Within ωB97X-D3(BJ), the reactant complex of the gas-phase insertion TaCl5 + GeH2 → Ta(GeH2Cl)Cl4 (singlet) is found to have a d(Ta–Cl) for the bond broken by the reaction of 2.48 Å, a Mayer bond order of the Ta–Cl bond broken in the reaction of 0.65, a Ta-Ge bond distance (bond that forms during the reaction) of 3.20 Å, a Mayer bond order for the tantalum–germanium bond established in the course of the reaction of 0.23, a Ge-Cl bond distance (bond that forms during the reaction) of 2.41 Å and a Mayer bond order for the germanium–chlorine bond established in the course of the reaction of 0.54.
An ordered monolayer of the carboxylic acid C7H5F9O2 (R-COOH → RCOO* + H*, R = 1H,1H,2H,2H-perfluorohexyl, H* on a surface anion) on bare monoclinic ZrO2(-111) (3.38 molecules per nm², 3 per cell) was studied in rev-vdW-DF2, where its number of tail bonds in the gauche conformation equals 1 per cell, its mean number of adsorbate–substrate bonds equals 2 per molecule and its average distance from the adsorbate's O to the surface Zr atoms it is bonded to equals 2.25 Å.
Within r2SCAN ΔSCF on r2SCAN+rVV10 geometries, a Mo atom (bonded to 6 C) of intact adsorbed Mo(CO)6 on hydroxylated wz-ZnO(0001) (5.6 μ-OH nm⁻²) (θ = 0.92 nm⁻²) (remark: not checked against measurements; the slab has an unscreened polarization field; a bond of the surface opens; less sure for a transition metal in a compound) is found to have a core-level Mo 3d5/2 binding-energy shift relative to Mo bonded to 6 C in gaseous hexacarbonylmolybdenum of -3.79 eV, an initial-state part of the Mo 3d5/2 shift (relative to Mo bonded to 6 C in gaseous hexacarbonylmolybdenum) of -2.61 eV and a final-state (screening) part of the Mo 3d5/2 shift (relative to Mo bonded to 6 C in gaseous hexacarbonylmolybdenum) of -1.18 eV.
Within r2SCAN ΔSCF on r2SCAN+rVV10 geometries, a Si atom (in Cl2Si; bonded to 2 Cl, and to 2 Si of the surface) of the adsorbed product of the step SiCl3* → SiCl2* + Cl* (earlier: Si2Cl6 dissociates at its bond to SiCl3; SiCl3 = trichlorosilyl) on pristine p(2×2)-reconstructed Si(100) with buckled dimers (θ = 0.85 nm⁻²) (remark: not checked against measurements; the product may have lower forms) is found to have a Si 2p3/2 CLS vs. the Si site with 3 Cl and one Si as bonded neighbors in gas-phase Si$_2$Cl$_6$ of -2.95 eV, an initial-state Si 2p3/2 binding energy shift with respect to Si bound to 3 Cl and another Si in gaseous Si$_2$Cl$_6$ of -0.64 eV and a final-state contribution to the Si 2p3/2 core-level shift relative to Si bonded to 3 Cl and Si in gas-phase Si$_2$Cl$_6$ of -2.31 eV.
La on Al's site next to Si on Al's site in alpha-Al2O3 (space group R-3c) (in its lowest form at each charge) was studied in HSE06 hybrid DFT (remark: the pair may not be bound; not checked against measurements), where its relaxation volume ΔV$_{rel}$ of the +2 charge state, Fermi energy at the valence band edge equals 15.9 Å3 and its Ω$_{rel}$ for q = +2 with E$_F$ at the conduction-band minimum equals 32.4 Å3.
An O atom (bonded to 3 In and 1 Zn at 2.04 to 2.27 Å) in amorphous In-Ga-Zn oxide (In:Ga:Zn = 5:1:3) (defect-free, quenched sample 6) was studied in r2SCAN meta-GGA (remark: such values missed their lab check; a learned potential made the glass), where its C_Q(¹⁷O) equals 1.78 MHz and its η$_Q$ equals 0.24.
Within LAK on r2SCAN geometries, an O atom (bonded to 3 In and 1 Zn; 3.70 Å from the defect) at interstitial H (charge +1; as a hydroxyl; nearest metals Zn at 2.4 Å, Zn at 2.5 Å, Zn at 2.6 Å, Zn at 2.7 Å and In at 2.7 Å) in amorphous InZnO_x (In/Zn = 1/2) (remark: such values missed their lab check; a learned potential made the glass) is found to have a C_Q(¹⁷O) of -0.58 MHz.
Within r2SCAN meta-GGA, Zr diffusion by exchange with a vacancy in AuAl$_2$ (space group No. 225) (substitutional on the Al site, paired with V_Al) is found to have a QTAIM charge of Zr in the ground-state configuration of 1.44 e, a magnetic moment of Zr in the lowest-energy state of 0 Bohr magnetons, a ΔV$_{rel}$ (ground state) of 4.1 Å3, a shortest Zr–Au interatomic distance in the most stable configuration of 2.80 Å and a shortest Zr–Al interatomic distance in the most stable configuration of 2.81 Å.